DFT results

Crystal & System & Functional & Remark & Result \\
\hline
In atom dissolved interstitially in amorphous CaMgSi$_2$O$_6$ & charge state 0, averaged over the lowest-energy site in each cell & r2SCAN & not checked against measurements; a learned potential made the glass & E$_{sol}$ vs. bulk In 2.53 eV; insertion energy relative to an isolated In atom 0.13 eV \\
the reaction Sc(acac)3* → Sc(CH3C(O)CHC(CH2)O)(acac)2* + H* on Al/Sc-terminated Al3Sc(111) precovered with 10.3 Sc per nm² & 2.03 nm² cell, acac: acetylacetonate & r2SCAN+rVV10//rev-vdW-DF2 & the same calculation in rev-vdW-DF2 missed its lab check on clean surfaces' barriers; the surface itself rearranges; it binds differently on the clean surface & coverage-induced shift of the transition-state energy from its clean-surface value, both relative to the gas phase -9.12 eV \\